{"formula": "monoclinic Au₄Ge₃P₅", "sg": "Pc, monoclinic", "xc": "r²SCAN", "modulus of rigidity (G) [GPa]": 43, "elastic modulus (E) [GPa]": 112}
{"formula": "tetragonal TiW₂MnFe₅Al₃(112) surface", "sg": "I4̄m2, tetragonal", "case": "non-spin-polarized", "xc": "r²SCAN", "remark": "may be polar", "surface energy σ [J/m2]": 3.67}
{"formula": "trigonal Pt₅Te₇(0001) surface", "sg": "P3m1, trigonal", "case": "slab: large", "xc": "the study of adsorption in BEEF-vdW (on RPBE's structures)", "standard deviation σ_BEEF of the binding energy of adsorbed OH [eV]": 0.15, "standard deviation σ_BEEF of the binding energy of adsorbed OOH [eV]": 0.31, "BEEF-vdW ensemble uncertainty in the adsorption energy difference between OH and OOH [eV]": 0.16}
{"formula": "monoclinic Pb₂SiO₅", "sg": "C2/c, monoclinic", "xc": "r²SCAN", "formation energy from the elements [eV/atom]": -1.80}
{"formula": "orthorhombic Mn₄FeCo₃(114) surface", "sg": "Immm, orthorhombic", "xc": "r²SCAN", "vacuum work function [eV]": 4.66}
{"formula": "tetragonal Pt₁₂Ge₅", "sg": "I4/m, tetragonal", "xc": "r²SCAN", "formation energy from the elements [eV/atom]": -0.32}
{"formula": "monoclinic CaBAsO₅", "sg": "C2/c, monoclinic", "xc": "a fit to the RPA's screening (on r2SCAN's bands)", "inverse screening length [Å⁻¹]": 1.49}
{"formula": "tetragonal NaLiBe₃O₄", "sg": "I4₁/a, tetragonal", "xc": "r²SCAN", "volumetric mass density [g cm⁻³]": 2.84, "formation energy ΔEcp relative to the most competing phases [meV/atom]": -20, "E_coh [eV/atom]": 5.41}
{"formula": "MgIn2Te4", "sg": "I-4", "case": "interstitial Ag", "xc": "r2SCAN+rVV10", "Ag-induced change in net cell magnetic moment (one atom added) [μB]": 0.00}
{"formula": "orthorhombic BaGeC", "sg": "Immm, orthorhombic", "xc": "r2SCAN+rVV10", "average volume per atom [Å³ per atom]": 24.4}
{"formula": "tetragonal Zr₂MoCN", "sg": "P4/nmm, tetragonal", "xc": "r²SCAN", "volumetric mass density [g cm⁻³]": 7.58, "formation energy ΔEcp relative to the most competing phases [meV/atom]": 17, "E_coh [eV/atom]": 7.09, "DOS at EF [per eV per atom]": 0.28}
{"formula": "Gd2O2(SeO4)", "sg": "C2/c", "xc": "HSE06, on the structure from r2SCAN", "high-frequency dielectric constant": 3.75}
{"formula": "rhombohedral Th₄N₅", "sg": "R3̄m, rhombohedral", "xc": "r²SCAN", "average volume per atom [Å³ per atom]": 17.2}
{"formula": "orthorhombic CuBeAlSiPN₅", "sg": "C222₁, orthorhombic", "xc": "r²SCAN", "bulk modulus B [GPa]": 228}
{"formula": "tetragonal Ba₂Ag₂O₅(100) surface", "sg": "P4₂/m, tetragonal", "xc": "r²SCAN", "surface energy σ [J/m2]": 0.61}
{"formula": "rhombohedral NdCu₃Ni₄O₁₂", "sg": "R3̄, rhombohedral", "xc": "r²SCAN", "formation energy from the elements [eV/atom]": -1.20}